According to r2SCAN, Li$_4$F$_3$ (P4/mmm, no. 123) has a mass density of 2.04 g/cm³, a signed distance to the hull of all other phases (positive above) of 122 meV per atom, an atomization energy per atom of 3.87 eV/atom and a density of states at the Fermi level of 0.08 per eV per atom.
According to r2SCAN, Ir$_2$Ge$_3$ (R$\bar{3}$c, no. 167) has a mass density of 11.11 g/cm³, a signed distance to the hull of all other phases (positive above) of 79 meV per atom, an atomization energy per atom of 5.42 eV/atom and a density of states at the Fermi level of 0.61 per eV per atom.
At the r2SCAN+U level, NiMnV$_4$O$_{12}$ (P$\bar{1}$, no. 2) shows a mass density of 4.23 g/cm³ and a signed distance to the hull of all other phases (positive above) of 5 meV per atom.
According to r2SCAN, Ba$_2$CaPt$_4$Bi$_4$ (Immm, no. 71) has a mass density of 10.31 g/cm³, an atomization energy per atom of 4.17 eV/atom and a density of states at the Fermi level of 0.334 per eV per atom.
At the r2SCAN+rVV10 level, BiIn$_3$S$_6$ (P2$_1$/m, no. 11) shows a mass density of 5.60 g/cm³ and an atomization energy per atom of 3.55 eV/atom.
At the r2SCAN level, LaYNi10 (Pmmm) shows a mass density of 8.28 g/cm³, a signed distance to the hull of all other phases (positive above) of 2 meV per atom, an atomization energy per atom of 4.81 eV/atom and a density of states at the Fermi level of 0.70 per eV per atom.
At the r2SCAN+rVV10 level, LiHf$_4$Se$_8$ (R$\bar{3}$m, no. 166) shows a mass density of 7.24 g/cm³, a signed distance to the hull of all other phases (positive above) of 7 meV per atom, an atomization energy per atom of 5.38 eV/atom and a density of states at the Fermi level of 0.30 per eV per atom.
According to r2SCAN, BaCu4Ge2 (R-3m) has a mass density of 7.09 g/cm³, a signed distance to the hull of all other phases (positive above) of 47 meV per atom, an atomization energy per atom of 3.85 eV/atom and a density of states at the Fermi level of 0.33 per eV per atom.
At the r2SCAN level, Cd$_3$ReO$_6$ (P2$_1$/c, no. 14) shows a mass density of 8.26 g/cm³, a signed distance to the hull of all other phases (positive above) of 24 meV per atom and an atomization energy per atom of 4.22 eV/atom.
At the r2SCAN level, Rb4Ag12Al8Cl (Imm2) (no spin) shows a mass density of 5.41 g/cm³, an atomization energy per atom of 2.87 eV/atom and a density of states at the Fermi level of 0.339 per eV per atom.
According to r2SCAN+rVV10, Cu2MgSiTe4 (I-42m) has a mass density of 5.23 g/cm³, a signed distance to the hull of all other phases (positive above) of 25 meV per atom and an atomization energy per atom of 3.43 eV/atom.
According to r2SCAN, KDy$_3$S$_4$ (P6$_3$/mmc, no. 194) has a mass density of 5.87 g/cm³, a signed distance to the hull of all other phases (positive above) of 10 meV per atom and a density of states at the Fermi level of 0.32 per eV per atom.
According to r2SCAN, Ag2BeSnSe4 (I-4) has a mass density of 5.59 g/cm³, a signed distance to the hull of all other phases (positive above) of 1 meV per atom and an atomization energy per atom of 3.32 eV/atom.
According to r2SCAN, PbO (P4/nmm) (no spin) has a mass density of 8.74 g/cm³ and an atomization energy per atom of 4.08 eV/atom. As measured, PbO (litharge, α, P4/nmm) has a density of 9280 kg/m³. As measured, PbO (red, P4/nmm) has a cohesive energy of 3.4214 eV per atom (0 K).
At the r2SCAN level, Mg9In (P-6m2) shows a mass density of 2.43 g/cm³, a signed distance to the hull of all other phases (positive above) of 30 meV per atom, an atomization energy per atom of 1.79 eV/atom and a density of states at the Fermi level of 0.39 per eV per atom.
According to r2SCAN+rVV10, Hg$_8$Te$_7$S (F$\bar{4}$3m, no. 216) has a mass density of 7.83 g/cm³, a signed distance to the hull of all other phases (positive above) of 21 meV per atom, an atomization energy per atom of 1.81 eV/atom and a density of states at the Fermi level of 0.01 per eV per atom.
According to r2SCAN, ScZrMnNi$_3$ (R3m, no. 160) has a mass density of 7.13 g/cm³, a signed distance to the hull of all other phases (positive above) of 17 meV per atom, an atomization energy per atom of 4.88 eV/atom and a density of states at the Fermi level of 0.77 per eV per atom.
According to r2SCAN, TiS$_2$ (P$\bar{3}$m1, no. 164) has a mass density of 3.07 g/cm³, a signed distance to the hull of all other phases (positive above) of -33 meV per atom and an atomization energy per atom of 5.03 eV/atom. In experiments on it, the density is 3.27 g/cm³ (C6) and the cohesive energy is 4.94 eV per atom (heats of formation).
According to r2SCAN, ScPtSi$_2$ (Pnma, no. 62) has a mass density of 7.25 g/cm³, a signed distance to the hull of all other phases (positive above) of 50 meV per atom, an atomization energy per atom of 5.66 eV/atom and a density of states at the Fermi level of 0.37 per eV per atom.
According to r2SCAN, Sn$_2$Te$_5$ (C2/m, no. 12) has a mass density of 5.64 g/cm³, a signed distance to the hull of all other phases (positive above) of 58 meV per atom and an atomization energy per atom of 2.64 eV/atom.
According to r2SCAN, CoNb$_3$S$_6$ (P6$_3$22, no. 182) has a mass density of 5.04 g/cm³, a signed distance to the hull of all other phases (positive above) of -14 meV per atom, an atomization energy per atom of 5.38 eV/atom and a density of states at the Fermi level of 0.37 per eV per atom. In experiments on CoNb3S6 (P6322), the density is 5.14 g/cm³ (X-ray).
According to r2SCAN, Pd2B (Pnnm) has a mass density of 9.76 g/cm³, a signed distance to the hull of all other phases (positive above) of -32 meV per atom, an atomization energy per atom of 5.07 eV/atom and a density of states at the Fermi level of 0.26 per eV per atom. When it is measured, the density is 9.93 g/cm³ (orthorhombic, theoretical density from lattice).
According to r2SCAN, Sc$_3$Sb$_2$Se (Immm, no. 71) has a mass density of 5.32 g/cm³, a signed distance to the hull of all other phases (positive above) of 20 meV per atom, an atomization energy per atom of 4.63 eV/atom and a density of states at the Fermi level of 0.37 per eV per atom.
At the r2SCAN+rVV10 level, TlF (Pbcm, no. 57) shows a mass density of 9.07 g/cm³, a signed distance to the hull of all other phases (positive above) of -239 meV per atom and an atomization energy per atom of 3.51 eV/atom. When TlF (Pbcm) is measured, the density is 8.23 g/cm³ (277 K) and the cohesive energy is 582 kJ/mol, or 3.02 eV per atom (heats of formation).
According to r2SCAN+rVV10, NiAs-type MnSb (P6$_3$/mmc, no. 194) has a mass density of 6.93 g/cm³, an atomization energy per atom of 3.37 eV/atom and a density of states at the Fermi level of 0.403 per eV per atom. When it is measured, the density is 6.9 g/cm³.
According to r2SCAN, Al$_4$Zr$_{16}$CN$_{12}$ (P6$_3$mc, no. 186) (no spin) has a mass density of 6.32 g/cm³, an atomization energy per atom of 6.66 eV/atom and a density of states at the Fermi level of 0.18 per eV per atom.
At the r2SCAN level, Li$_6$HfZr$_2$N$_6$ (P$\bar{3}$1m, no. 162) shows a mass density of 5.37 g/cm³, a signed distance to the hull of all other phases (positive above) of 1 meV per atom and an atomization energy per atom of 5.06 eV/atom.
According to r2SCAN+rVV10, Mn$_2$Ni (I4/mmm, no. 139) has a mass density of 7.24 g/cm³, a signed distance to the hull of all other phases (positive above) of 2 meV per atom, an atomization energy per atom of 4.14 eV/atom and a density of states at the Fermi level of 0.72 per eV per atom.
At the r2SCAN level, La$_2$NiRh (Amm2, no. 38) shows a mass density of 7.86 g/cm³, a signed distance to the hull of all other phases (positive above) of 12 meV per atom, an atomization energy per atom of 5.02 eV/atom and a density of states at the Fermi level of 0.58 per eV per atom.
According to r2SCAN+U+rVV10, strontium copper tellurate (#87) has a mass density of 6.18 g/cm³ and a signed distance to the hull of all other phases (positive above) of -26 meV per atom.
At the r2SCAN level, SrZrF$_6$ (Cmme, no. 67) shows a mass density of 4.42 g/cm³, a signed distance to the hull of all other phases (positive above) of -9 meV per atom and an atomization energy per atom of 5.74 eV/atom.
According to r2SCAN, Zr$_8$MnCu (P$\bar{3}$m1, no. 164) has a mass density of 6.41 g/cm³, a signed distance to the hull of all other phases (positive above) of 162 meV per atom, an atomization energy per atom of 5.17 eV/atom and a density of states at the Fermi level of 0.87 per eV per atom.